## B6NiTa8 [C2/m, no. 12], far pair
TM results
electronic density of states near the Fermi level (within about 0.4 eV): 0.418 states/eV per atom

## SrZn3Ga9 [C2/m], Si substituting for Ga (site 1 of 5), 5.56% Si
HISS results
electronic density of states near the Fermi level (within about 0.4 eV): 0.281 states/eV per atom

## Al3Pd4Zr [R-3m, no. 166]
r2SCAN+SOC results
electronic density of states near the Fermi level (within about 0.4 eV): 0.504 states/eV per atom

## Ca3MgPd8 [R3m, no. 160], Cd-on-Ca substitution (next to 3 Ca, 1 Mg and 12 Pd), 1 in 12
GGA-PBEsol results
remark: doubtful
electronic density of states near the Fermi level (within about 0.4 eV): 0.607 states/eV per atom

## LaNi4Si2 [I4/mcm, no. 140]
HSE06 results
electronic density of states near the Fermi level (within about 0.4 eV): 0.418 states/eV per atom

## Pd [Fm-3m], Nb substituting for Pd, 1 in 27
r2SCAN+SOC results
electronic density of states near the Fermi level (within about 0.4 eV): 1.364 states/eV per atom

## C2Nb4SSn [P-6m2, no. 187]
r²SCAN results
electronic density of states near the Fermi level (within about 0.4 eV): 0.441 states/eV per atom

## Zr4Ti4Zn4GaSi3 [I222]
GGA-PBEsol results
electronic density of states near the Fermi level (within about 0.4 eV): 0.709 states/eV per atom
ΔH_mix relative to ZrTiZnGa (I-4m2) and ZrTiZnSi (I-4m2): -3.594 meV per atom

## LaPdSi [P213, no. 198], Ba-on-La substitution, 12.5% Ba
HSE06 results
electronic density of states near the Fermi level (within about 0.4 eV): 0.413 states/eV per atom

## Ge3Nb5 [Fmmm, no. 69], Ir-on-Ge substitution (10-fold site), 1 in 12
GGA-PBEsol results
electronic density of states near the Fermi level (within about 0.4 eV): 0.478 states/eV per atom

## CuHf5Pb3 [P63/mcm, no. 193], Ta-on-Hf substitution (8-fold site), 10% Ta
GGA-PBEsol results
electronic density of states near the Fermi level (within about 0.4 eV): 0.686 states/eV per atom

## rock salt titanium mononitride, Ni-on-Ti substitution, 1 in 16
HSE06 results
electronic density of states near the Fermi level (within about 0.4 eV): 0.297 states/eV per atom
spin polarization near the Fermi level: 0.24 %
total spin magnetic moment of the cell: 1.948 Bohr magnetons
max. atomic spin moment ms: 1.629 Bohr magnetons